compound  space group  case  theory  calculated band gap [eV]
BiTeSe3  P21/m  at 1 GPa  DFT (PBEsol)  0.00
ZrPtNi3Pd  Cm  Cm order with 42% unlike pairs  DFT (PBEsol)  0.00